First-principles data

We ran LDA on Y2Sc4AlGaN8 in P1 (remark: doubtful: it includes the strain energy of another functional's geometry) and found that its energy of mixing from YSc2AlN4 and YSc2GaN4 in the Cm structure is 0.955 meV/atom.